Computed values

We ran RPBE on Co [Fm-3m] (under [111] uniaxial tensile stress) (remark: past the first instability in PBEsol) and found that its true tensile stress (at 12.5% tensile strain) is 27.2 GPa, its true tensile stress (at 15% tensile strain) is 29.5 GPa, its true tensile stress (at 17.5% tensile strain) is 31.1 GPa, its true tensile stress (at 20% tensile strain) is 32.0 GPa, its true tensile stress (at 22.5% tensile strain) is 32.4 GPa and its true tensile stress (at 25% tensile strain) is 32.6 GPa.
We ran PBEsol on WC (tungsten carbide) [P-6m2] (WC structure, under uniaxial tensile stress along [10-11]) and found that its true tensile stress (at 1% tensile strain) is 6.68 GPa, its true tensile stress (at 2.5% tensile strain) is 16.1 GPa, its true tensile stress (at 5% tensile strain) is 29.7 GPa, its true tensile stress (at 7.5% tensile strain) is 40.5 GPa, its true tensile stress (at 10% tensile strain) is 47.6 GPa and its true tensile stress (at 12.5% tensile strain) is 49.6 GPa.
We ran r2SCAN on an ordered alloy with P substituting for 1 of 8 N atoms in TiN (titanium nitride) [Fm-3m] (neutral Ti8N7P cell of symmetry Fm-3m, in tension along [100], other stresses relaxed) and found that its true tensile stress (at 15% tensile strain) is 30.2 GPa, its true tensile stress (at 17.5% tensile strain) is 29.9 GPa and its true tensile stress (at 20% tensile strain) is 29.4 GPa.
We ran PBEsol on the Al-Sc compound Al3Sc [Pm-3m] (L1_2 structure, at 4 GPa hydrostatic pressure, uniaxial tension along [111], other stresses relaxed, stress and strain measured from the pressurized state) and found that its true tensile stress (at 15% tensile strain) is 18.8 GPa.
When BaF2 (barium fluoride) [Fm-3m] (CaF2 prototype, tensile axis ∥ [100], all other σij = 0) is calculated with r2SCAN (remark: past the first instability in r2SCAN), the true tensile stress (at 32.5% tensile strain) is 24.4 GPa, the true tensile stress (at 35% tensile strain) is 25.8 GPa, the true tensile stress (at 37.5% tensile strain) is 27.0 GPa, the true tensile stress (at 40% tensile strain) is 27.9 GPa, the true tensile stress (at 42.5% tensile strain) is 28.6 GPa and the true tensile stress (at 45% tensile strain) is 29.1 GPa.
We ran r2SCAN on CoSi (cobalt silicide) [P213] (B20 structure, [111] uniaxial tensile loading, lateral stresses relaxed to zero) and found that its true tensile stress (at 15% tensile strain) is 29.9 GPa, its true tensile stress (at 17.5% tensile strain) is 31.7 GPa, its true tensile stress (at 20% tensile strain) is 32.7 GPa, its true tensile stress (at 22.5% tensile strain) is 33.3 GPa, its true tensile stress (at 25% tensile strain) is 33.4 GPa and its true tensile stress (at 27.5% tensile strain) is 33.1 GPa.